Calculated properties

titanium chromium nitride TiCrN2 (R-3m), under 6 GPa | MACE-MPA-0 (machine-learned potential) | volume: 8.7 Å^3/atom
magnesium cadmium gallium oxide MgCdGa4O8 (F-43m), uniaxial strain ∥ [110]: -2% | GFN1-xTB (tight binding) | volume: 11.5 Å^3/atom
Co-Pt-Cu compound CoPtCu2 (Cmmm) | MACE-MPA-0 (machine-learned potential) | ΔHf: 0.05 eV atom⁻¹
gallium aluminum nitride GaAlN2 (P3m1), (0001) in-plane biaxial strain of -2.4% | DFT (PBE) | unit-cell parameter a: 3.095 angstrom | cell length c: 5.200 angstrom | calculated density: 4.799 g cm⁻³ | average nearest-neighbor distance: 1.901 angstrom | shortest center-to-vertex distance in the Al coordination polyhedron: 1.889 angstrom | maximum distance from Al to its first-shell neighbors: 1.899 angstrom
aluminum indium gallium oxide AlInGa2O6 (R3) | DFT (PBEsol) | bulk modulus B: 202 GPa
zirconium molybdenum sulfide ZrMoS4 (P-6m2) | r²SCAN+rVV10 | calculated electronic band gap: 0.00 eV
Hg2Zn3S4Se (R3m), at the lattice parameters of Cd2Zn3S4Se | LAK | calculated electronic band gap: 1.09 eV
Eu-Bi compound EuBi3 (P4/mmm) | SevenNet-l3i5 (machine-learned potential) | arithmetic mean of the Voigt and Reuss shear moduli: 4.58 GPa | E_VRH: 13.29 GPa | highest Gamma-point phonon wavenumber of the calculated cell: 63.67 cm⁻¹ | νH: 0.452 | aggregate compressional wave velocity VP: 2.256 km s⁻¹ | shear sound speed (polycrystalline): 0.671 km s⁻¹